DFT results

crystal & symmetry & functional & energy to release solid magnesium in the random phase approximation [eV per Mg atom] \\
\hline
Mg6Ge2Si & Immm & the RPA on a reaction (on r²SCAN's orbitals) & 0.32 \\
Mg$_3$NbRh$_4$ & Pmmm, #47 & the RPA on a reaction (on r²SCAN's orbitals) & 0.53 \\
antifluorite Mg2Ge & Fm-3m & the RPA on a reaction (on r²SCAN's orbitals) & 0.56 \\
Mg$_5$Rh$_6$Sb & Immm, #71 & the RPA on a reaction (on r²SCAN's orbitals) & 0.92 \\